| Formula | Symmetry | Theory | States at the Fermi level [per eV per atom] |
|---|---|---|---|
| Ta-Nb-Ru-Rh compound TaNbRuRh | No. 119 | r²SCAN | 1.03 |